Computed values

crystal	symmetry	method	result
Hf6TiIn	#123	r2SCAN	optical reflectivity R at 450 nm 52 %; optical reflectivity R at 550 nm 58 %; optical reflectivity R at 633 nm 59 %; optical reflectivity R at 650 nm 61 %
MgIr3B2	#191	r2SCAN	atomic volume 12.8 Å3/atom
Ca3Rh2H	#15	r2SCAN	Ca 3d projected DOS at the Fermi level (states/eV per Ca atom) 0.15; Rh 4d projected DOS at the Fermi level (states/eV per Rh atom) 0.18; H 1s projected DOS at the Fermi level (states/eV per H atom) 0.008
Cs2RbMgCl5	#71	r2SCAN+rVV10	CBM effective mass 0.48 mₑ